formula	space group	theory	result
hexagonal La2Ni2GeP	P-6m2	r2SCAN	minimum nickel–germanium bond distance d_min 2.36 Å; minimum nickel–phosphorus bond distance d_min 2.36 Å; minimum lanthanum–nickel bond distance d_min 3.12 Å
NaTaS3	C2/c	r²SCAN shifted to the HSE06 gap	index of refraction for 589 nm light polarized perpendicular to the bc-plane 2.76; n (E ∥ c, λ = 589 nm) 3.54; nb(589 nm) 3.66
tetragonal Ca2FeSbO6	I4/m	r²SCAN+U	ab-plane hole mass 1.1 m_e
monoclinic Cs2CdV2O6Cl2	Cm	r2SCAN	C44 16.0 GPa; C55 12.8 GPa; C66 18.5 GPa; C15 3.7 GPa; C25 -2.5 GPa; C35 0.6 GPa